Calculations on the ordered Zr$_{0.5}$Ti$_{0.5}$O$_2$ (0 0 1) surface (C2/m) (d$_{slab}$ = 13.0 Å) with GGA-PBEsol yield an average nearest-neighbour interatomic distance of 1.903 Å, a slab thickness d between the centres of the outermost atoms of 11.33 Å and a shortest interatomic distance of 1.790 Å.
Calculations on the (100) surface of LiCuO2 (C2/m) (5.0 Å film) with GGA-PBEsol yield an average nearest-neighbour interatomic distance of 1.893 Å, a slab thickness d between the centres of the outermost atoms of 3.079 Å and a shortest interatomic distance of 1.831 Å.
Calculations on the CrSi2-type Sn$_2$Hf (0001) surface (d$_{slab}$ = 5.1 Å) with GGA-PBE yield an average nearest-neighbour interatomic distance of 2.908 Å, a slab thickness d between the centres of the outermost atoms of 2.829 Å and a shortest interatomic distance of 2.908 Å.
Calculations on the TaHfC$_2$ (11-20) surface (R-3m) (d$_{slab}$ = 4.8 Å) with r²SCAN yield an average nearest-neighbour interatomic distance of 2.185 Å, a slab thickness d between the centres of the outermost atoms of 3.194 Å and a shortest interatomic distance of 2.154 Å.
With GGA-PBEsol, we obtain for the ordered NiGe$_{0.5}$Si$_{0.5}$ (0 1 0) surface (Pmn2$_1$) (d$_{slab}$ = 10.5 Å) an average nearest-neighbour interatomic distance of 2.306 Å, a slab thickness d between the centres of the outermost atoms of 9.697 Å and a shortest interatomic distance of 2.248 Å.
With GGA-PBE, we obtain for the Co$_2$Fe (0001) surface (P-3m1) (d$_{slab}$ = 12.3 Å) an average nearest-neighbour interatomic distance of 2.499 Å, a slab thickness d between the centres of the outermost atoms of 10.26 Å and a shortest interatomic distance of 2.484 Å.
Calculations on the trigonal Te (0001) surface (P3$_1$21) (d$_{slab}$ = 8.0 Å) with GGA-PBEsol (remark: doubtful) yield an average nearest-neighbour interatomic distance of 2.973 Å and a shortest interatomic distance of 2.973 Å.
Calculations on the (010) surface of Bi3SbS2Te4 (Cm) (8.4 Å film) with LDA yield an average nearest-neighbour interatomic distance of 2.707 Å, a slab thickness d between the centres of the outermost atoms of 6.760 Å and a shortest interatomic distance of 2.462 Å.
Calculations on the (100) surface of orthorhombic MnP (Pnma) (5.2 Å film) with GGA-PBE yield an average nearest-neighbour interatomic distance of 2.308 Å, a slab thickness d between the centres of the outermost atoms of 4.661 Å and a shortest interatomic distance of 2.304 Å.
With LDA, we obtain for the ordered KCl$_{0.5}$I$_{0.5}$ (11-20) surface (R-3m) (d$_{slab}$ = 6.8 Å) an average nearest-neighbour interatomic distance of 3.082 Å, a slab thickness d between the centres of the outermost atoms of 4.988 Å and a shortest interatomic distance of 2.968 Å.
Calculations on the zinc-blende BiGa (1 1 0) surface (d$_{slab}$ = 9.0 Å) with GGA-PBEsol yield an average nearest-neighbour interatomic distance of 2.732 Å, a slab thickness d between the centres of the outermost atoms of 7.343 Å and a shortest interatomic distance of 2.722 Å.
With PBE+D3(BJ), we obtain for a sheet of GaNbS2Se2 (Pm) (1 layer) an average nearest-neighbour interatomic distance of 2.436 Å, a geometric thickness (center to center of the outermost atoms) of 3.150 Å, a length of lattice vector a of 3.415 Å and a lattice parameter b of 6.454 Å.
With GGA-PBEsol, we obtain for the TiHfN (1 0 0) surface (Pmn2$_1$) (d$_{slab}$ = 6.2 Å) an average nearest-neighbour interatomic distance of 2.023 Å, a slab thickness d between the centres of the outermost atoms of 4.573 Å and a shortest interatomic distance of 1.899 Å.
Calculations on a sheet of Ni2Ga2S4Br3Cl with r²SCAN yield an average nearest-neighbour interatomic distance of 2.349 Å, a geometric thickness (center to center of the outermost atoms) of 5.383 Å, a length of lattice vector a of 6.842 Å, a lattice parameter b of 9.839 Å, an average distance from Br to its 2 nearest neighbors of 2.498 Å and an average distance from Cl to its 2 nearest neighbors of 2.280 Å.
Calculations on a sheet of CdGeI4 (Pm) (3 layers) with PBE+D3(BJ) yield an average nearest-neighbour interatomic distance of 3.000 Å, a geometric thickness (center to center of the outermost atoms) of 17.30 Å and an average spacing between neighboring layers of 6.890 Å.
With PBE+D3(BJ), we obtain for an atomically thin sheet of TaS$_2$ (R-3m) (4-layer-thick film) an average nearest-neighbour interatomic distance of 2.468 Å, a geometric thickness (center to center of the outermost atoms) of 20.93 Å and an average spacing between neighboring layers of 5.945 Å.
Calculations on the B31 NiSi (0 0 1) surface (d$_{slab}$ = 8.4 Å) with GGA-PBE yield an average nearest-neighbour interatomic distance of 2.283 Å, a slab thickness d between the centres of the outermost atoms of 7.128 Å and a shortest interatomic distance of 2.260 Å.
With GGA-PBE, we obtain for an atomically thin sheet of Bi$_2$Te$_2$S an average nearest-neighbour interatomic distance of 2.919 Å, a geometric thickness (center to center of the outermost atoms) of 7.808 Å, a length of lattice vector a of 4.309 Å, a lattice parameter b of 7.436 Å, an average distance from Te to its 3 nearest neighbors of 3.168 Å and an average distance from S to its 3 nearest neighbors of 2.775 Å.
With GGA-PBE, we obtain for the RuMoRbAs$_2$ (1 0 0) surface (I-4m2) (d$_{slab}$ = 7.8 Å) an average nearest-neighbour interatomic distance of 2.714 Å, a slab thickness d between the centres of the outermost atoms of 6.301 Å and a shortest interatomic distance of 2.435 Å.
Calculations on a sheet of CuSe (P4/nmm) (3 layers) with PBE+D3(BJ) yield an average nearest-neighbour interatomic distance of 2.425 Å, a geometric thickness (center to center of the outermost atoms) of 13.70 Å and an average spacing between neighboring layers of 5.270 Å.
With GGA-PBE, we obtain for the (11-20) surface of TiIn (P-6m2) (7.7 Å film) an average nearest-neighbour interatomic distance of 2.822 Å, a slab thickness d between the centres of the outermost atoms of 6.292 Å and a shortest interatomic distance of 2.711 Å.
Calculations on a sheet of β-GaSe (P63/mmc) (2 layers) with PBE+D3(BJ) yield an average nearest-neighbour interatomic distance of 2.460 Å, a geometric thickness (center to center of the outermost atoms) of 12.79 Å and an average spacing between neighboring layers of 7.986 Å.
With GGA-PBEsol, we obtain for the (001) surface of KF (Fm-3m) (10.6 Å film) an average nearest-neighbour interatomic distance of 2.622 Å, a slab thickness d between the centres of the outermost atoms of 7.934 Å and a shortest interatomic distance of 2.618 Å.
With GGA-PBEsol, we obtain for the Au$_2$Ag (0 1 0) surface (Immm) (d$_{slab}$ = 4.1 Å) an average nearest-neighbour interatomic distance of 2.815 Å, a slab thickness d between the centres of the outermost atoms of 2.109 Å and a shortest interatomic distance of 2.803 Å.